Formula & Space group & Case & Method & Remark & Result \\
\hline
KHgTlTe & F-43m & - & DFT-PBEsol & - & hole effective mass m$_h$* harmonically averaged over directions 0.771 m0; VRH shear modulus G 4.58 GPa; Young's modulus E in the Hill approximation 12.88 GPa; elastic stiffness coefficient c$_{11}$ 31.10 GPa; elastic stiffness coefficient c$_{12}$ 18.87 GPa \\
ordered GaTe$_{0.5}$Se$_{0.5}$ & C2/m & two-dimensional structure, thickness 1 layer & HSE06+D3(BJ) & doubtful & hole effective mass m$_h$* harmonically averaged over directions 2.579 m0 \\
RaCa2As2 & P-3m1 & - & MVS & doubtful & hole effective mass m$_h$* harmonically averaged over directions 0.820 m0 \\
Th$_2$S$_2$SeH$_2$ & R$\bar{3}$m & - & r²SCAN+rVV10 & doubtful & hole effective mass m$_h$* harmonically averaged over directions 1.128 m0 \\
CaBiTeSeBr & C2/m & - & DFT-PBEsol & - & hole effective mass m$_h$* harmonically averaged over directions 1.659 m0; CaBiSe$_2$Br–CaBiTe$_2$Br mixing energy (C2/m endmembers as reference) 0.841 meV atom⁻¹ \\
Cd5ZnS4Te2 & Pmm2 & - & DFT-r2SCAN & - & hole effective mass m$_h$* harmonically averaged over directions 0.296 m0 \\
Sb$_6$Se$_4$S$_2$Te$_3$ & P$\bar{1}$ & - & DFT-r2SCAN & - & hole effective mass m$_h$* harmonically averaged over directions 0.425 m0 \\
Cs$_2$ZnSbH & P2$_1$/m & - & AM05 & doubtful & hole effective mass m$_h$* harmonically averaged over directions 2.207 m0 \\
SrCaSi (strontium calcium silicide) & F$\bar{4}$3m & - & PBEsol+D3(BJ) & - & hole effective mass m$_h$* harmonically averaged over directions 0.516 m0 \\
Sb$_2$SSeI$_2$ & Pm & two-dimensional structure, thickness 1 layer & r²SCAN+D3(BJ) & - & hole effective mass m$_h$* harmonically averaged over directions 0.874 m0 \\
CsHg$_2$GaTe$_4$ (cesium mercury gallium telluride) & I222 & - & r²SCAN+D4+SOC & - & hole effective mass m$_h$* harmonically averaged over directions 0.803 m0 \\
Sr$_2$Ca$_4$SeTe$_5$ & C2/m & - & DFT-r2SCAN & - & hole effective mass m$_h$* harmonically averaged over directions 0.378 m0; Sr$_6$SeTe$_5$–Ca$_6$SeTe$_5$ mixing energy (C2/m endmembers as reference) 9.323 meV atom⁻¹ \\
Cs$_2$PbCl$_2$At$_2$ & I4/mmm & - & DFT (LDA) & - & hole effective mass m$_h$* harmonically averaged over directions 0.645 m0 \\
YAgSe2 & P-3m1 & - & optB88-vdW & - & hole effective mass m$_h$* harmonically averaged over directions 0.331 m0 \\
ordered CdS$_{0.75}$Te$_{0.25}$ & Cm & - & DFT-PBEsol & - & hole effective mass m$_h$* harmonically averaged over directions 0.218 m0; VRH shear modulus G 15.63 GPa; Young's modulus E in the Hill approximation 42.74 GPa; Poisson's ratio ν$_H$ in the Hill approximation 0.367; longitudinal acoustic velocity (polycrystalline average) 3.780 km/s \\
Zr3TiNi4In2Sb2 & C2 & - & DFT-PBEsol & doubtful & hole effective mass m$_h$* harmonically averaged over directions 0.619 m0 \\